LaRh5 (P6/mmm), no spin by r²SCAN → crystallographic density Dx 10.48 g/cm^3, E_coh 5.50 eV atom⁻¹, Fermi-level density of states 1.156 per eV per atom
Ga5TlTe8(100) surface (No. 119) by r2SCAN+rVV10 → specific surface energy 0.37 J m⁻²
C8H8BNF2 (No. 4) by r2SCAN+D4 → shear modulus 4 GPa, elastic modulus (E) 11 GPa
C20H56Br (Cmm2) by r2SCAN+rVV10 → cell volume per atom 10.2 Å³/atom
Zr2Sc4SiS5 (No. 12) by r²SCAN → enthalpy of formation -1.78 eV atom⁻¹
Mg2HgTe3 (Fdd2), temperature: 900, bands: hse06, carriers: holes, doping: 19 by strained cells' levels (r2SCAN, without spin-orbit coupling) → hole deformation potential 1.4 eV
Cu2HgSnSe4 (P-421m) by r2SCAN+rVV10 → magnetization M 0.00 Bohr magnetons per atom
GaP (No. 186), bands: hse06, direction: fastest, kelvin: 300, field: 100, length: 50 by ensemble Monte Carlo (on r2SCAN's valleys corrected by HSE06) (remark: with couplings borrowed from higher states) → maximum of the electron velocity–field curve 1.07 10⁷ cm/s, field required for 90% of maximum electron velocity 59 kV/cm, (v_peak − vd(2E_peak))/v_peak for electrons 11 %, electron drift velocity vd at E = 100 kV/cm 1.06 10⁷ cm/s, ensemble-averaged electron energy at a field strength of 100 kV/cm 0.157 eV, average electron velocity over the first 50 nm at 100 kV/cm 1.16 10⁷ cm/s